First-principles data

Crystal	Symmetry	Theory	Heat of formation [eV atom⁻¹]
Ta4W3	I4/mmm	r²SCAN	-0.07
RaSrY4O8	Pmc21	r²SCAN	-3.56
Cs₄AuBr₇	C2/m	r2SCAN+rVV10	-1.39
C₈H₉N₃S	P2₁	r2SCAN+rVV10	-0.02
HfRu6P4	P-6m2	r²SCAN	-0.75
K8PbTe6	I-42m	r2SCAN+rVV10	-1.09
Li₃IO₄	Pmn2₁	r²SCAN	-1.42
Ni₃Cr₂V(PO₄)₆	R3	r2SCAN+U	-2.14
Y₅Co₂Ga	I4/mcm	r²SCAN	-0.23
FrMo3O8	P-3m1	r2SCAN+U	-2.07
Pd₇GaGe₂	I4/mmm	r²SCAN	-0.49
C₃₀H₁₈N₆	P1̄	r2SCAN+rVV10	0.12
C₇H₇NO₅S	P1̄	r2SCAN+rVV10	-0.32
Hf4Co3Ru	I4/mmm	r²SCAN	-0.50
Na₄FeIn₃O₈	R3̄m	r2SCAN+U	-1.90
rock salt tin antimonide	-	r2SCAN+rVV10	-0.01